Computed values

| Compound | Symmetry | Functional | Result |
|---|---|---|---|
| rhombohedral SnPo | No. 160 | r2SCAN+rVV10 | mean Bader charge (Sn) 0.49 e; mean Bader charge (Po) -0.49 e |
| monoclinic Ba4Zn3Ga2 | No. 12 | r²SCAN | mean Bader charge (Ba) 0.86 e; mean Bader charge (Zn) -0.67 e; mean Bader charge (Ga) -0.72 e |
| rhombohedral MnCu6Au12 | No. 148 | r²SCAN | mean Bader charge (Mn) 1.10 e; mean Bader charge (Cu) 0.36 e; mean Bader charge (Au) -0.27 e |
| rhombohedral Y2Mn2Ni15 | No. 166 | r²SCAN | mean Bader charge (Y) 1.74 e; mean Bader charge (Mn) 0.59 e; mean Bader charge (Ni) -0.31 e |
| HoReB4 | Pbam | r²SCAN | mean Bader charge (Ho) 1.69 e; mean Bader charge (Re) 0.34 e; mean Bader charge (B) -0.51 e |
| triclinic Sn3Bi3Sb | No. 2 | r2SCAN+rVV10 | mean Bader charge (Sn) 0.11 e; mean Bader charge (Bi) -0.03 e; mean Bader charge (Sb) -0.25 e |
| monoclinic Hf2Co4Ga3 | No. 12 | r²SCAN | mean Bader charge (Hf) 1.49 e; mean Bader charge (Co) -0.62 e; mean Bader charge (Ga) -0.17 e |
| YbRh2SiP | I4mm | r²SCAN | mean Bader charge (Yb) 1.49 e; mean Bader charge (Rh) -0.66 e; mean Bader charge (Si) 0.72 e; mean Bader charge (P) -0.89 e |
| Ni2AsSe3 | P-3m1 | r2SCAN+rVV10 | mean Bader charge (Ni) 0.36 e; mean Bader charge (As) 0.07 e; mean Bader charge (Se) -0.27 e |
| cubic ScZr3O | No. 221 | r²SCAN | mean Bader charge (Sc) 1.20 e; mean Bader charge (Zr) 0.12 e; mean Bader charge (O) -1.57 e |
| monoclinic C11H15N3O2 | No. 15 | r2SCAN+rVV10 | mean Bader charge (C) 0.50 e; mean Bader charge (H) 0.05 e; mean Bader charge (O) -1.21 e; mean Bader charge (N) -1.29 e |
| cubic Ba4MgSn3O12 | No. 229 | r²SCAN | mean Bader charge (Ba) 1.59 e; mean Bader charge (Mg) 1.77 e; mean Bader charge (Sn) 2.57 e; mean Bader charge (O) -1.32 e |